Calculated properties

Calculations on gaseous P(SiMe3)3 with PBE0-D3(BJ) yield an interatomic distance between the central phosphorus atom and the silicon atom of the ligand of 2.252 Å, a q(P) of the central atom, IAO of -0.45 e and an atoms-in-molecules (AIM) charge of the central P atom of -1.80 e.
With PBE0-D3(BJ), we obtain for gaseous P(SiMe3)Cl2 an interatomic distance between the central phosphorus atom and the silicon atom of the ligand of 2.297 Å, an interatomic distance between the central phosphorus atom and the chlorine atom of the ligand of 2.072 Å, a q(P) of the central atom, IAO of 0.32 e and an atoms-in-molecules (AIM) charge of the central P atom of 0.49 e.